First-principles data

bare (111) surface of cubic bixbyite In2O3, Cl atom (in Cl4Ta; bonded to Ta, and to In of the surface; Cl-Ta 2.85 Å, Cl-surface In 2.52 Å) of reacted TaCl5 (split into Cl4Ta (on In and O) and Cl (on In)), areal coverage of 0.56 per square nanometer by r2SCAN on r2SCAN+rVV10 geometries (remark: other products may be lower) -> Bader charge of Cl (ground state) -0.67 e, Bader charge of Cl (with the core hole, counting its charge) 0.03 e, adsorbate's gain of Bader electrons with the core hole (which overstates the charge transfer) 0.27
pristine W(110), Cl atom (bonded to Zr, and to 3 W of the surface) of intact adsorbed ZrCl4, areal coverage of 0.88 per square nanometer by r2SCAN on r2SCAN+rVV10 geometries (remark: partly dissociated, with a bond stretched by over 18%) -> Bader charge of Cl (ground state) -0.68 e, Bader charge of Cl (with the core hole, counting its charge) -0.14 e, adsorbate's gain of Bader electrons with the core hole (which overstates the charge transfer) 0.57
hydroxylated (-111) surface of monoclinic HfO2 with 2.3 terminal and 2.3 bridging OH groups per nm², Cl atom (in Cl2P; bonded to P) of reacted PCl3 (split into Cl2P (on Hf and O) and Cl (on Hf)), areal coverage of 0.76 per square nanometer by r2SCAN on r2SCAN+rVV10 geometries (remark: other products may be lower) -> Bader charge of Cl (ground state) -0.55 e, Bader charge of Cl (with the core hole, counting its charge) 0.10 e, adsorbate's gain of Bader electrons with the core hole (which overstates the charge transfer) 0.18
a-Si3N4 carrying 4.3 F and 4.3 NH per square nanometre, Cl atom (bonded to Al; one of 3 alike) of intact adsorbed AlCl3, areal coverage of 0.86 per square nanometer by r2SCAN on r2SCAN+rVV10 geometries (remark: one small patch, and a learned potential made the glass; the surface is metastable, as it has a lower form) -> Bader charge of Cl (ground state) -0.81 e, Bader charge of Cl (with the core hole, counting its charge) 0.02 e, adsorbate's gain of Bader electrons with the core hole (which overstates the charge transfer) 0.09, range of the initial-state Cl 2p3/2 shifts over the like atoms (highest less lowest) 0.39 eV
additional Cl atom in a-TiSi, single cell, most stable site, Ti neighbors at 2.46, 2.47, 2.51, 2.55, 2.70, 2.83 Å by DFT (r2SCAN) (remark: a most stable site has a host atom moved to another place, and a lower one may have been missed; a learned potential made the glass) -> Bader charge of Cl -0.96 e, rough partial volume of Cl 18.6 Å³, largest displacement of a host atom (one of Si) 3.63 Å
p(2×2) asymmetric-dimer phase of clean Si0.5Ge0.5(100), Cl atom (bonded to Ta; Cl-Ta 2.31 Å; one of 3 alike) of intact adsorbed TaCl5, areal coverage of 0.82 per square nanometer by r2SCAN on r2SCAN+rVV10 geometries (remark: one random arrangement of the alloy; partly dissociated, with a bond stretched by over 18%; less sure, as electrons probably drifted into a level that the hole pulls down) -> Bader charge of Cl (with the core hole, counting its charge) 0.05 e, adsorbate's gain of Bader electrons with the core hole (which overstates the charge transfer) 0.31
Ru(0001)-(2×2) with 0.25 ML of O in hcp sites, Cl atom (in Cl3Si; bonded to Si; Cl-Si 2.02 Å) of the adsorbed product of the step Si2Cl6 → SiCl3* + SiCl3* (SiCl3 = trichlorosilyl), areal coverage of 0.99 per square nanometer by r2SCAN on r2SCAN+rVV10 geometries (remark: the product may have lower forms) -> Bader charge of Cl (ground state) -0.73 e, Bader charge of Cl (with the core hole, counting its charge) -0.04 e, adsorbate's gain of Bader electrons with the core hole (which overstates the charge transfer) 0.66
bare (110) face of GaAs, Cl atom (bonded to Cl) of intact adsorbed Cl2, areal coverage of 0.74 per square nanometer by r2SCAN on r2SCAN+rVV10 geometries (remark: at best metastable, as a reacted form is lower; less sure, as electrons probably drifted into a level that the hole pulls down) -> Bader charge of Cl (with the core hole, counting its charge) 0.10 e, adsorbate's gain of Bader electrons with the core hole (which overstates the charge transfer) 0.74
bare wurtzite ZnO(10-10), Cl atom (in Cl3Si; bonded to Si; one of 2 alike) of the adsorbed product of the step SiCl3* → SiCl2* + Cl* (earlier: Si2Cl6 dissociates at its bond to SiCl3; SiCl3 = trichlorosilyl), coverage 0.75 per nm² by r2SCAN on r2SCAN+rVV10 geometries (remark: the product may have lower forms) -> Bader charge of Cl (ground state) -0.74 e, Bader charge of Cl (with the core hole, counting its charge) 0.01 e, adsorbate's gain of Bader electrons with the core hole (which overstates the charge transfer) 0.29
(111) surface of TiN with a full NH overlayer where the next nitrogen layer would lie, Cl atom (bonded to Al; accepting 2 H bonds from N; one of 3 alike) of intact adsorbed AlCl3, areal coverage of 1.08 per square nanometer by r2SCAN on r2SCAN+rVV10 geometries (remark: an idealized termination; a bond of the surface opens) -> Bader charge of Cl (ground state) -0.80 e, Bader charge of Cl (with the core hole, counting its charge) -0.02 e, adsorbate's gain of Bader electrons with the core hole (which overstates the charge transfer) 0.26, range of the initial-state Cl 2p3/2 shifts over the like atoms (highest less lowest) 0.06 eV
bare Ta(110), Cl atom (bonded to 3 Ta of the surface; one of 2 alike) of the adsorbed product of the step SiH2Cl* → SiH2* + Cl* (earlier: SiH2Cl2 dissociates at its bond to Cl), coverage 0.81 per nm² by r2SCAN on r2SCAN+rVV10 geometries (remark: the product may have lower forms) -> Bader charge of Cl (ground state) -0.72 e, Bader charge of Cl (with the core hole, counting its charge) -0.17 e, adsorbate's gain of Bader electrons with the core hole (which overstates the charge transfer) 0.48
hydroxyl-covered monoclinic ZrO2(-111) with a bridging OH density of 4.5 × 10¹⁴ cm⁻², Cl atom (bonded to Al, and to Zr of the surface) of intact adsorbed AlCl3, areal coverage of 0.75 per square nanometer by r2SCAN on r2SCAN+rVV10 geometries (remark: a bond of the surface opens) -> Bader charge of Cl (ground state) -0.78 e, Bader charge of Cl (with the core hole, counting its charge) -0.02 e, adsorbate's gain of Bader electrons with the core hole (which overstates the charge transfer) 0.18